Th2S3-type dititanium trioxide (101), O-terminated, with O and Ti beneath by r2SCAN+U -> lowest empty surface level below the bottom of the conduction band 0.12 eV, mean tensile surface stress (τ11 + τ22)/2 1.7 N/m